Calculated properties

Crystal, System, Theory, Remark, Segregation energy from its most stable site in bulk W (negative if bound) (mean per solute atom) [eV]
carbon-containing 52.2° asymmetric Σ75 boundary with GB planes (3 -4 0) and (2 -11 10) in bcc tungsten, "lowest-lying configuration found, 2.66 solute atoms nm⁻²", DFT-PBEsol, not checked against measurements, -2.61